Calculated properties

Calculations on the strontium beryllium oxide SrBe3O4 (P-62c) with r2SCAN meta-GGA yield a lattice thermal conductivity in its best direction at 600 K by the Boltzmann equation in r2SCAN of 5.69 W/(m K).
Calculations on CsYCdSe3 (Cmcm) (temperature: 600) with r2SCAN+rVV10 yield a lattice thermal conductivity in its best direction at 600 K by the Boltzmann equation in r2SCAN of 0.99 W/(m K), a mean lattice thermal conductivity with one isotope of each element at 600 K by the Boltzmann equation in r2SCAN of 0.69 W/(m K), a share of the heat-carrying phonons' scattering that is by four-phonon collisions at 600 K by the Boltzmann equation in r2SCAN of 24.8 %, a free path beyond which half of the heat is carried at 600 K by the Boltzmann equation in r2SCAN of 4.4 nm, a lattice thermal conductivity along a at 600 K by the Boltzmann equation in r2SCAN of 0.99 W/(m K) and a lattice thermal conductivity along b at 600 K by the Boltzmann equation in r2SCAN of 0.34 W/(m K).
Calculations on lanthanum oxyorthosilicate (La2SiO5) (P2_1/c) with r2SCAN meta-GGA yield a lattice thermal conductivity in its best direction at 600 K by the Boltzmann equation in r2SCAN of 2.14 W/(m K).